α-GaN, complex of a beryllium dopant on a gallium site and an oxygen dopant on a nitrogen site, charge state 0, C_3v symmetry by PBEsol at r²SCAN's lattice => mean distance from Be to 3 N neighbours (for the defect's Be) 1.751 Å, mean distance from O to 3 Ga neighbours (for the defect's O) 1.977 Å